Computed values

crystal  system  method  remark  result
methylated a-SiO2 (SiOCH model) with 2.8 Si-CH3 and 1.4 OH per nm²  reaction O-H* + Ge2H6 → O-GeH3* + GeH4, 1.45 nm² supercell, gas pressure 10 Pa  transition-state theory on HSE06-D3(BJ)//r2SCAN+rVV10  r2SCAN+rVV10 missed its lab check on sticking probabilities; one patch of a glass that a learned potential made; the slab may have a lower form; with estimated vibrations  log k (base 10, k in s⁻¹) for the surface reaction from the adsorbed state at 250 °C -7.9
fluorinated monoclinic HfO2(-111), with 18.3 F per nm²  ligand transfer F* + SOCl2 → Cl* + SOFCl, which hands Cl to a top Hf atom (originally bonded to 5 F and 3 O), 1.31 nm² cell  HSE06-D3(BJ)//r2SCAN+rVV10  not checked against measurements; the starting site has a lower form; the surface is metastable, as it has a lower form  adsorption energy before reaction (negative if bound) -0.83 eV
F_O in low-density a-InGaZnO4 (5.24 g/cm³)  for EF at the conduction band minimum and ½F2 and ½O2 reservoirs, at the oxygen site formerly bound to zinc at 2.02 and 2.04 Å and indium at 2.22 and 2.23 Å  HISS  a learned potential made the glass; not checked against measurements; one site in one model  formation energy in charge state +1 -0.60 eV; formation energy in charge state -1 0.03 eV
InF3 (01-12) surface  reaction In* + 3 F* + CO(g) → In vacancy + InF3(CO)(g) at a top In atom (originally bonded to 6 F), lateral cell area of 1.17 nm²  ωB97M-V//r2SCAN+rVV10  not checked against measurements  energy change of the overall reaction per etched atom 4.40 eV
Ru(0001) surface with a 1/4 ML p(2×2) oxygen adlayer in hcp hollow sites  O atom (bonded to Mo, and to 2 Ru of the surface) of intact adsorbed MoO2Cl2, adsorbate coverage of 0.99 per nm²  r2SCAN ΔSCF on r2SCAN+rVV10 geometries  its lab check passed, but had no case like this; at best metastable, as a reacted form is lower  binding energy of the O 1s photoemission line (zero at the Fermi level, calibrated using one measured line) 529.80 eV
parallel-plate capacitor of wurtzite-type Al0.67Sc0.33N(0001) with both Pt(111) plates grounded  8 cation planes thick, ordered alloy with zigzag chains of the rarer cation, fcc Pt strained to fit the film, single domain, with 1 N added for each outermost cation at its top interface  TASK on r2SCAN+rVV10 geometries  not checked against measurements; an interface reacted; such voltages were far off in lab checks, mostly with the wrong sign  (φn^top − φn^bottom)/e at zero displacement field 0.06 V
SiH3 on Mo(110) with 8.9 preadsorbed Cl atoms per nm²  simulation cell of 1.12 nm² in the surface plane  rev-vdW-DF2  this method missed its lab check on clean surfaces; the layer rearranges into a higher form than its reference, and a lower one may exist  E_form using SiH4 gas and H2 gas as references 0.15 eV; shift in adsorption energy vs. the clean surface (positive if weaker) 2.26 eV
bare MgO(100) surface  surface Mg atom (bonded to 5 O, and to S of the adsorbate; 0.1 Å above the adsorbate-free surface's top heavy atom) beside reacted H2S (split into SH (on Mg) and H (on O)), adsorbate coverage of 0.71 per nm²  r2SCAN on r2SCAN+rVV10 geometries  other products may be lower  atoms-in-molecules (AIM) charge on Mg in the ground state 1.67 e; Bader charge on Mg in the core-hole state, including the charge of the hole 2.22 e
amorphous indium-gallium oxide (1:2 In:Ga)  O atom (neighbours Ga at 1.94 Å (which has 5 O), In at 2.04 Å (3 O), In at 2.29 Å (7 O); 4.13 Å from the defect) at an O vacancy (charge +1; the missing O was bonded to 1 In and 2 Ga; nearest metals Ga at 1.5 Å, Ga at 2.1 Å, In at 2.2 Å, Ga at 3.4 Å and Ga at 3.4 Å)  HSE06 on r2SCAN geometries  not checked against measurements; a learned potential made the glass; this form is never the stable one in HSE06  isotropic component of the ¹⁷O hyperfine tensor -10.4 MHz; ¹⁷O hyperfine coupling Axx (smallest-magnitude principal value) -0.2 MHz; intermediate-magnitude principal value of the ¹⁷O hyperfine tensor 0.4 MHz; principal ¹⁷O hyperfine coupling constant of largest magnitude -31.3 MHz
gas-phase ion-pair formation e⁻ + Ru(NMe2) → Ru⁺ + NMe2⁻ + e⁻  -  CCSD(T)//ωB97X-D3(BJ)  not checked against measurements; an atom's spin-orbit lowering may be too small  reaction threshold energy from thermochemistry at 0 K 9.00 eV
bare α-Al2O3(0001)  ordered monolayer of the sulfonic acid C4H10O3S (R-SO3H → RSO3* + H*, R = butyl, H* on a surface anion), 5.11 molecules per nm², 1 per cell  BEEF-vdW on rev-vdW-DF2 geometries  this kind of calculation missed its lab check; such changes were mostly too negative  coating-induced work function change Δφ from the vacuum level shift under flat-band conditions -1.96 eV